First-principles data

According to r2SCAN+SOC, Ca1 Mg2 S3 [P3̄m1, no. 164] has a r2SCAN gap with the coupling of 3.27 eV.

At the r2SCAN+SOC level, Ca1 Ge1 S2 [P2₁/m, no. 11] shows a r2SCAN gap with the coupling of 1.19 eV.

According to r2SCAN+SOC, Ga1 S4 Sr1 Y1 [P2₁/m, no. 11] has a r2SCAN gap with the coupling of 2.06 eV.

According to r2SCAN+SOC, Cs2GeTeS2 [C2/m] has a r2SCAN gap with the coupling of 1.88 eV.